First-principles data

| formula | symmetry | system | theory | average volume per atom [Å³ per atom] |
|---|---|---|---|---|
| FrAlO2 | Fd-3m | - | DFT-HSE06 | 17 |
| indium gold antimonide InAu2Sb | No. 166 | - | DFT-r2SCAN | 23 |
| Ru-Co-Ag compound RuCo2Ag | No. 156 | under an applied pressure of 9 GPa | OFR2 | 12 |
| BeAl2Te3Se | P1 | +1.5% uniaxial strain along [100] | DFT-r2SCAN | 28 |
| Sr4SbTe2Cl | I4/mmm | +1.2% biaxial strain in the (100) plane | DFT-r2SCAN | 37 |
| As1 Ga2 In5 Sb6 | No. 160 | - | DFT-HSE06 | 32 |
| Ge3 Pb1 Se2 Te2 | No. 8 | - | DFT-r2SCAN | 28 |
| Y-Ag compound Y2Ag3 | No. 139 | - | DFT-r2SCAN | 22 |